DFT results

formula, case, theory, remark, "PL FWHM (0 K, electron capture, initial charge +3) [eV]"
monoclinic HfO2, "complex formed by an O vacancy and Hf-site Nb, O site surrounded by 3 Hf atoms averaging 2.08 Å away, m_tot(q = +3) = 0 μB, m_tot(q = +2) = 1 μB", DFT-HSE06, the pair isn't bound at some charges; such values missed their lab check, 0.52